First-principles data

r²SCAN on HSE06 geometries run on rutile GeO2, Ge-site Ag, charge -1, spin 1, about D2h symmetry, nucleus: Ge with 6 O at 1.82 to 1.93 Å, 2.91 Å from the atom with the most spin, mean of 2 alike finished: ⁷³Ge quadrupolar coupling constant = -28.0 MHz, atomic spin population (Voronoi partitioning) = -0.002 electrons
DD-PBE0 on HSE06 geometries run on alpha-Al2O3 (No. 167), defect pair of Al-site Si and Al-site Ge, charge -1, spin 1/2, about C3 symmetry, nucleus: Ge with 3 O at 2.04 Å, part of the defect and with the most spin (remark: this charge is never the stable one) finished: ⁷³Ge quadrupolar coupling constant = 159 MHz, atomic spin population (Voronoi partitioning) = 0.562 electrons
r²SCAN on HSE06 geometries run on bixbyite Y2O3, Y-site Ge, charge 0, spin 1/2, on the Y site with 6 O at a mean 2.28 Å, about C3 symmetry, nucleus: Ge with 3 O at 1.89 Å, part of the defect and with the most spin (remark: this charge is never the stable one) finished: ⁷³Ge quadrupolar coupling constant = 6.76 MHz, atomic spin population (Voronoi partitioning) = 0.462 electrons